Crystal & Space group & Case & Method & Remark & Defect formation energy with E$_F$ halfway between the VBM and CBM [eV] \\
\hline
ordered InAs$_{0.75}$P$_{0.25}$ & P-43m & Ni$_{\mathrm{In}}$, in the growth that favours it most & r2SCAN+rVV10 with HSE06 band edges & further charges may be stable & 2.06 \\
hexagonal BaHfSi3O9 & P-6c2 & point defect Hf_Si, under the most favorable growth conditions for the defect & r2SCAN with HSE06 band edges & - & 1.90 \\
TiSnO4 & Cm & Al on Ti's site, site 2a at 0 0 0, in the growth that favours it most & r2SCAN with HSE06 band edges & - & 0.47 \\
Sr2MgMoO6 & I4/m & Nb on Mo's site, in the growth that favours it most & r2SCAN with HSE06 band edges & - & 0.43 \\
CaSr$_2$BN$_3$ & P4/mmm & O$_{\mathrm{N}}$, site 1a at 0 0 0, in the growth that favours it most & r2SCAN with HSE06 band edges & further charges may be stable & -0.11 \\
monoclinic RbTaO3 & C2/m & Hf on Ta's site, site 4h at 0 0.19 0.5, in the growth that favours it most & r2SCAN with HSE06 band edges & - & 0.07 \\
AgCdInS3 & Cm & Mn on In's site, in the growth that favours it most & r2SCAN+rVV10 with HSE06 band edges & - & 0.45 \\
rubidium niobate & P4mm & Hf$_{\mathrm{Nb}}$, in the growth that favours it most & r2SCAN with HSE06 band edges & further charges may be stable & 0.55 \\
cotunnite HfO2 & Pnma & Ta on Hf's site, in the growth that favours it most & r2SCAN with HSE06 band edges & further charges may be stable & -0.60 \\
Nb$_2$Sr$_4$O$_9$ & P6$_3$/m & Mn$_{\mathrm{Nb}}$, in the growth that favours it most & r2SCAN with HSE06 band edges & - & 0.72 \\
Nb$_2$P$_4$O$_{15}$ & P2$_1$ & W$_{\mathrm{Nb}}$, site 2a at 0.22 0.98 0.9, in the growth that favours it most & r2SCAN with HSE06 band edges & further charges may be stable & -0.93 \\
Ti$_3$GeO$_8$ & C222 & Ti$_{\mathrm{Ge}}$, in the growth that favours it most & r2SCAN with HSE06 band edges & Its formation energy is below zero at every Fermi level, so either the crystal takes up this defect in bulk, or a competing phase that would limit it isn't listed & -0.39 \\
BaAu2O4 & I41/a & La on Ba's site, in equilibrium with the phases into which the crystal would decompose & r2SCAN with HSE06 band edges & further charges may be stable & 0.71 \\
ordered AgGaSe$_{1.5}$S$_{0.5}$ & C2 & Mn$_{\mathrm{Ga}}$, in the growth that favours it most & r2SCAN with HSE06 band edges & further charges may be stable & 0.38 \\
SbOF$_3$ & P-1 & F$_{\mathrm{O}}$, site 2i at 0.03 0.77 0.68, in equilibrium with the phases into which the crystal would decompose & r2SCAN+rVV10 with HSE06 band edges & - & 0.15 \\
Zn$_3$CaO$_4$ & Cm & Zn$_{\mathrm{i}}$, in the growth that favours it most & r2SCAN with HSE06 band edges & further charges may be stable & -0.61 \\
orthorhombic perovskite lanthanum indium oxide & - & Mg$_{\mathrm{In}}$, in the growth that favours it most & r2SCAN with HSE06 band edges & - & 0.10 \\
TiGe2O6 & C2/c & Cl on O's site, site 8f at 0.13 0.48 0.94, in the growth that favours it most & r2SCAN with HSE06 band edges & further charges may be stable & 0.33 \\
ZnGa2O4 & Imma & Cl on O's site, site 8i at 0.24 0.25 1.0, in the growth that favours it most & r2SCAN with HSE06 band edges & further charges may be stable & 1.06 \\